Calculated properties

transition-state theory on rev-vdW-DF2//r²SCAN+rVV10 predicts that the reaction [C4H9O3P]H* + Ru(EtCp)(dmpd) → [C4H9O3P]Ru(EtCp)* + Hdmpd (Ru(EtCp)(dmpd) = (2,4-dimethylpentadienyl)(ethylcyclopentadienyl)ruthenium) at a full inhibitor layer of butylphosphonic acid (bound by BuPO3H2 → PC4H10O3* + ½ H2; 5.6 per nm²) on pristine TiN(100) (1.78 nm² slab cell, gas phase at 10 Pa) (remark: not checked against measurements; from a constrained structure, not a true saddle; its electronic state is in doubt; with estimated vibrations) has a Arrhenius activation energy of the reaction from the adsorbed state (250 °C) of 8.87 eV and a log10 of the rate constant of the reaction from the adsorbed state in s⁻¹ (250 °C) of -71.9.